| Compound | Case | Theory | Remark | Result |
|---|---|---|---|---|
| β-Si3N4(0001) with surface densities of 6.0 nm⁻² for NH2 and 6.0 nm⁻² for NH | band of the symmetric C-H stretch of CH3 bonded to C (2 modes per cell) at the reacting site after the step Ru(dmbd)(CO)3 → Ru(dmbd)(CO)2* + CO (dmbd = 2,3-dimethylbutadiene), 1.5 nm² surface cell | r2SCAN+rVV10 | such values missed their lab check in r2SCAN+rVV10; the product may have lower forms | harmonic wavenumber of the band's lowest mode 2999 cm-1; harmonic wavenumber of the band's highest mode 3004 cm-1 |
| (101)-oriented alpha-cristobalite SiO2 with 4.9 Q3 Si-OH surface sites per nm² | band of the C-C stretch of CH2 bonded to C and N (2 modes per cell) at the reacting site after the step O-H* + SiMe3(NC4H8) → O-SiMe2(NC4H8)* + CH4, 1.6 nm² surface cell | r2SCAN+rVV10 | such values missed their lab check in r2SCAN+rVV10; the product may have lower forms | harmonic wavenumber of the band's lowest mode 962 cm-1; harmonic wavenumber of the band's highest mode 985 cm-1 |
| hydroxylated monoclinic HfO2(-111), with 2.3 terminal OH and 2.3 bridging OH per nm² | band of the rock of CH3 bonded to In (the higher in wavenumber of 2 such; 2 modes per cell) at the reacting site after the step O-H* + InMe3 → O-InMe2* + CH4, 1.3 nm² cell | r2SCAN+rVV10 | such values missed their lab check in r2SCAN+rVV10; noisy force constants; the product may have lower forms | harmonic wavenumber of the band's lowest mode 716 cm-1; harmonic wavenumber of the band's highest mode 729 cm-1; harmonic wavenumber (as seen by a field normal to the surface) 728 cm-1; harmonic wavenumber (as seen by a field parallel to the surface) 718 cm-1 |
| 2×1-reconstructed (100) face of germanium with each row consisting of identically oriented OH–Ge–Ge–H dimers | band of the N-C stretch of CH2 bonded to C and N (mixed with the C-C stretch of CH3 bonded to C; rock of CH3 bonded to C; 2 modes per cell) at the reacting site after the step O-H* + Hf(NEtMe)4 → O-Hf(NEtMe)3* + HNEtMe, 1.3 nm² surface cell | r2SCAN+rVV10 | the product may have lower forms | harmonic wavenumber of the band's lowest mode 888 cm-1; harmonic wavenumber of the band's highest mode 893 cm-1 |
| adsorbate-free Rh(111) | band of the bend of CH bonded to two C and Co (mixed with the C-C stretch of CH bonded to two C and Co; the 3rd highest in wavenumber of 6 such; 2 modes per cell) at the reacting site after the step CoCp(CO)2 → Co(C5H5)(CO)* + CO*, 1.0 nm² surface cell | r2SCAN+rVV10 | such values missed their lab check in r2SCAN+rVV10; the product may have lower forms | harmonic wavenumber of the band's lowest mode 1061 cm-1; harmonic wavenumber of the band's highest mode 1069 cm-1 |
| otherwise hydrogen-terminated Si(110) surface | band of the antisymmetric deformation of CH3 bonded to Si (mixed with the antisymmetric deformation of CH3 bonded to Ga; 2 modes per cell) at the reacting site after the step Ga(CH3)3(g) → Ga(CH3)2* + CH3* (at two bonded surface atoms (bare Si and bare Si)), 1.3 nm² surface cell | r2SCAN+rVV10 | the product may have lower forms | harmonic wavenumber of the band's lowest mode 1430 cm-1; harmonic wavenumber of the band's highest mode 1435 cm-1 |
| amorphous InGaZnO4 with 6.9 OH per nm² | band of the rock of CH3 bonded to Al (2 modes per cell) at the reacting site after the step O-H* + O-AlMe2* → (O)2AlMe* + CH4 (earlier: AlMe3 monomer binds at O-H and loses Me as CH4), 1.2 nm² cell | r2SCAN+rVV10 | such values missed their lab check in r2SCAN+rVV10; one small patch, and a learned potential made the glass; noisy force constants; the product may have lower forms | harmonic wavenumber of the band's lowest mode 676 cm-1; harmonic wavenumber of the band's highest mode 683 cm-1 |
| 4H-SiC(0001):OH (1 OH per top Si) | band of the symmetric N-C stretch of CH3 bonded to N (3 modes per cell) at the reacting site after the step O-H* + Hf(NMe2)4 → O-Hf(NMe2)3* + HNMe2, 1.0 nm² surface cell | r2SCAN+rVV10 | an idealized termination; the product may have lower forms | harmonic wavenumber of the band's lowest mode 940 cm-1; harmonic wavenumber of the band's highest mode 971 cm-1 |
| bare (010) facet of β-phase Ga2O3 | band of the rock of CH3 bonded to N (the 3rd highest in wavenumber of 3 such; 2 modes per cell) at the reacting site after the step SiMe3(NMe2) → SiMe3* + NMe2*, 1.4 nm² surface cell | r2SCAN+rVV10 | such values missed their lab check in r2SCAN+rVV10; the product may have lower forms | harmonic wavenumber of the band's lowest mode 1129 cm-1; harmonic wavenumber of the band's highest mode 1134 cm-1 |
| hydroxylated α-Al2O3(0001) with a bridging OH density of 15.3 nm⁻² | band of the torsion of CH3 bonded to Si (mixed with the skeletal bend at OH bonded to two Al; skeletal bend at Al bonded to six O; 4 modes per cell) at the reacting site before the step O-SiMe3* + Al2Me6 → O-Al2Me5* + SiMe4 (earlier: SiMe3(NMe2) binds at O-H and loses NMe2 as HNMe2), 1.4 nm² surface cell | r2SCAN+rVV10 | such values missed their lab check in r2SCAN+rVV10; less sure, as it couples to atoms that were held | harmonic wavenumber of the band's lowest mode 321 cm-1; harmonic wavenumber of the band's highest mode 355 cm-1; harmonic wavenumber (as seen by a field normal to the surface) 330 cm-1; harmonic wavenumber (as seen by a field parallel to the surface) 346 cm-1 |
| Ru(0001) covered by a quarter monolayer of hcp-hollow O in a (2×2) structure | band of the symmetric C-H stretch of CH3 bonded to Pt (2 modes per cell) at the reacting site after the step Pt(MeCp)Me3 → Pt(MeCp)Me2* + Me*, 1.0 nm² surface cell | r2SCAN+rVV10 | such values missed their lab check in r2SCAN+rVV10; the product may have lower forms | harmonic wavenumber of the band's lowest mode 2993 cm-1; harmonic wavenumber of the band's highest mode 3002 cm-1 |